Calculated properties

compound; space group; system; method; result
Ti2TaNbCo8; R3m, no. 160; -; MACE-MPA-0 (machine-learned potential); bulk modulus B0 211 GPa
AlBNSb; P3m1; -; rev-vdW-DF2; heat of formation 0.26 eV per atom
Al4AsSb3; R3m; +3% biaxial strain in the (0001) plane; DFT-r2SCAN; computed minimum direct energy gap 0.580 eV
Nb2MoSi6; C222, no. 21; -2.25% biaxial strain in the (001) plane; DFT-PBEsol; computed VBM–CBM gap 0.00 eV